First-principles data

| compound | system | theory | remark | adsorption energy penalty vs. the clean surface (positive = weaker binding) [eV] |
|---|---|---|---|---|
| Mo(PhEt)2 adsorbed on Mo(110) precovered with 9.1 NH per nm² | 1.75 nm² cell, PhEt: ethylbenzene | r²SCAN+rVV10//rev-vdW-DF2 | the same calculation in rev-vdW-DF2 missed its lab check on clean surfaces; the program warned about an electronic state; it binds differently on the clean surface | 1.45 |